{"compound": "GaInO₄Zn", "space_group": "R3m, rhombohedral", "system": "gadolinium-on-zinc substitution, ordered host, defect in charge state +1", "method": "HSE06", "remark": "its small supercell probably lowers the symmetry", "on-site force constant of Gd (softest direction) [eV/Å²]": 19.5, "on-site force constant of Gd (intermediate direction) [eV/Å²]": 19.5, "on-site force constant of Gd (stiffest direction) [eV/Å²]": 22.3}